{"compound": "Pt3Y4Si", "space_group": "#25", "method": "r2SCAN", "⟨V_Bader⟩(Y) [Å3]": 15.5, "⟨V_Bader⟩(Pt) [Å3]": 29.9, "⟨V_Bader⟩(Si) [Å3]": 26.4}
{"compound": "Ba5Au2Sn", "space_group": "I4/mcm", "method": "r2SCAN", "⟨V_Bader⟩(Ba) [Å3]": 34.3, "⟨V_Bader⟩(Au) [Å3]": 40.6, "⟨V_Bader⟩(Sn) [Å3]": 61.7}
{"compound": "Zn3Ni4Nb2", "space_group": "#164", "method": "r2SCAN", "⟨V_Bader⟩(Nb) [Å3]": 13.6, "⟨V_Bader⟩(Ni) [Å3]": 13.1, "⟨V_Bader⟩(Zn) [Å3]": 12.5}
{"compound": "HfGaAl", "space_group": "Cmmm", "method": "r2SCAN", "⟨V_Bader⟩(Hf) [Å3]": 16.3, "⟨V_Bader⟩(Ga) [Å3]": 19.4, "⟨V_Bader⟩(Al) [Å3]": 16.0}
{"compound": "InAuCuPt", "space_group": "#119", "method": "r2SCAN", "⟨V_Bader⟩(Pt) [Å3]": 19.3, "⟨V_Bader⟩(Cu) [Å3]": 11.9, "⟨V_Bader⟩(Au) [Å3]": 18.6, "⟨V_Bader⟩(In) [Å3]": 14.3}
{"compound": "InHf3CN", "space_group": "#164", "method": "r2SCAN", "⟨V_Bader⟩(Hf) [Å3]": 13.3, "⟨V_Bader⟩(In) [Å3]": 26.6, "⟨V_Bader⟩(C) [Å3]": 13.8, "⟨V_Bader⟩(N) [Å3]": 12.3}
{"compound": "Zr4O5N2", "space_group": "#108", "method": "r2SCAN", "⟨V_Bader⟩(Zr) [Å3]": 10.2, "⟨V_Bader⟩(O) [Å3]": 12.1, "⟨V_Bader⟩(N) [Å3]": 14.9}
{"compound": "FeY2La", "space_group": "#62", "method": "r2SCAN", "⟨V_Bader⟩(La) [Å3]": 30.3, "⟨V_Bader⟩(Y) [Å3]": 24.5, "⟨V_Bader⟩(Fe) [Å3]": 32.6}
{"compound": "Sn2Ba", "space_group": "#141", "method": "r2SCAN", "⟨V_Bader⟩(Ba) [Å3]": 31.4, "⟨V_Bader⟩(Sn) [Å3]": 39.0}
{"compound": "CuMg2La", "space_group": "#63", "method": "r2SCAN", "⟨V_Bader⟩(La) [Å3]": 28.0, "⟨V_Bader⟩(Mg) [Å3]": 13.3, "⟨V_Bader⟩(Cu) [Å3]": 38.5}
{"compound": "MnMoVTi", "space_group": "#99", "method": "r2SCAN", "⟨V_Bader⟩(Ti) [Å3]": 10.9, "⟨V_Bader⟩(V) [Å3]": 11.8, "⟨V_Bader⟩(Mo) [Å3]": 19.6, "⟨V_Bader⟩(Mn) [Å3]": 16.7}
{"compound": "ZnNa2Se2", "space_group": "#72", "method": "r2SCAN", "⟨V_Bader⟩(Na) [Å3]": 10.2, "⟨V_Bader⟩(Zn) [Å3]": 13.9, "⟨V_Bader⟩(Se) [Å3]": 41.8}
{"compound": "Al5PdCoSr", "space_group": "#44", "method": "r2SCAN", "⟨V_Bader⟩(Sr) [Å3]": 18.9, "⟨V_Bader⟩(Co) [Å3]": 31.4, "⟨V_Bader⟩(Pd) [Å3]": 34.0, "⟨V_Bader⟩(Al) [Å3]": 12.2}
{"compound": "Bi7Nd3", "space_group": "#71", "method": "r2SCAN+rVV10", "⟨V_Bader⟩(Nd) [Å3]": 22.1, "⟨V_Bader⟩(Bi) [Å3]": 35.9}
{"compound": "Mg2BaF8", "space_group": "#12", "method": "r2SCAN", "⟨V_Bader⟩(Ba) [Å3]": 22.0, "⟨V_Bader⟩(Mg) [Å3]": 4.6, "⟨V_Bader⟩(F) [Å3]": 12.9}
{"compound": "Ni2Ag2O5", "space_group": "#69", "method": "r2SCAN+U", "⟨V_Bader⟩(Ag) [Å3]": 14.5, "⟨V_Bader⟩(Ni) [Å3]": 8.5, "⟨V_Bader⟩(O) [Å3]": 10.7}
{"compound": "LaMnB4", "space_group": "Pbam", "method": "r2SCAN", "⟨V_Bader⟩(La) [Å3]": 17.6, "⟨V_Bader⟩(Mn) [Å3]": 10.4, "⟨V_Bader⟩(B) [Å3]": 9.5}
{"compound": "ZnAu14Pt", "space_group": "#38", "method": "r2SCAN", "⟨V_Bader⟩(Pt) [Å3]": 18.1, "⟨V_Bader⟩(Au) [Å3]": 17.5, "⟨V_Bader⟩(Zn) [Å3]": 11.5}
{"compound": "AlInAu2Te4", "space_group": "#82", "method": "r2SCAN+rVV10", "⟨V_Bader⟩(Au) [Å3]": 29.2, "⟨V_Bader⟩(In) [Å3]": 24.5, "⟨V_Bader⟩(Al) [Å3]": 9.0, "⟨V_Bader⟩(Te) [Å3]": 39.3}
{"compound": "FeWB2", "space_group": "#38", "method": "r2SCAN", "⟨V_Bader⟩(W) [Å3]": 12.6, "⟨V_Bader⟩(Fe) [Å3]": 9.2, "⟨V_Bader⟩(B) [Å3]": 7.8}
{"compound": "Al3Ho2Ge4", "space_group": "#64", "method": "r2SCAN", "⟨V_Bader⟩(Ho) [Å3]": 16.8, "⟨V_Bader⟩(Al) [Å3]": 9.2, "⟨V_Bader⟩(Ge) [Å3]": 27.4}
{"compound": "Mg3Pd4As", "space_group": "R-3m", "method": "r2SCAN", "⟨V_Bader⟩(Mg) [Å3]": 5.5, "⟨V_Bader⟩(Pd) [Å3]": 22.6, "⟨V_Bader⟩(As) [Å3]": 17.9}
{"compound": "MgK2HF3", "space_group": "#71", "method": "r2SCAN", "⟨V_Bader⟩(K) [Å3]": 18.9, "⟨V_Bader⟩(Mg) [Å3]": 4.8, "⟨V_Bader⟩(H) [Å3]": 11.6, "⟨V_Bader⟩(F) [Å3]": 15.9}
{"compound": "RhMnTi4", "space_group": "#123", "method": "r2SCAN", "⟨V_Bader⟩(Ti) [Å3]": 12.6, "⟨V_Bader⟩(Mn) [Å3]": 18.2, "⟨V_Bader⟩(Rh) [Å3]": 21.4}
{"compound": "Ni2ZrP2", "space_group": "#164", "method": "r2SCAN", "⟨V_Bader⟩(Zr) [Å3]": 13.2, "⟨V_Bader⟩(Ni) [Å3]": 11.7, "⟨V_Bader⟩(P) [Å3]": 17.5}
{"compound": "U3CaCs4O12", "space_group": "#229", "method": "r2SCAN", "⟨V_Bader⟩(Cs) [Å3]": 28.5, "⟨V_Bader⟩(Ca) [Å3]": 12.9, "⟨V_Bader⟩(U) [Å3]": 14.3, "⟨V_Bader⟩(O) [Å3]": 14.5}
{"compound": "BaSc4O6", "space_group": "Cmcm", "method": "r2SCAN", "⟨V_Bader⟩(Ba) [Å3]": 20.6, "⟨V_Bader⟩(Sc) [Å3]": 9.3, "⟨V_Bader⟩(O) [Å3]": 13.5}
{"compound": "SrP7", "space_group": "P21/c", "method": "r2SCAN", "⟨V_Bader⟩(Sr) [Å3]": 19.3, "⟨V_Bader⟩(P) [Å3]": 22.5}
{"compound": "Pt15PdMg4", "space_group": "#123", "method": "r2SCAN", "⟨V_Bader⟩(Mg) [Å3]": 4.9, "⟨V_Bader⟩(Pd) [Å3]": 13.6, "⟨V_Bader⟩(Pt) [Å3]": 18.0}
{"compound": "NiTa2As", "space_group": "#38", "method": "r2SCAN", "⟨V_Bader⟩(Ta) [Å3]": 15.0, "⟨V_Bader⟩(Ni) [Å3]": 13.3, "⟨V_Bader⟩(As) [Å3]": 17.5}
{"compound": "Cr3N", "space_group": "C2221", "method": "r2SCAN", "⟨V_Bader⟩(Cr) [Å3]": 12.2, "⟨V_Bader⟩(N) [Å3]": 9.4}
{"compound": "AuGeS", "space_group": "#38", "method": "r2SCAN", "⟨V_Bader⟩(Au) [Å3]": 25.6, "⟨V_Bader⟩(Ge) [Å3]": 16.3, "⟨V_Bader⟩(S) [Å3]": 23.6}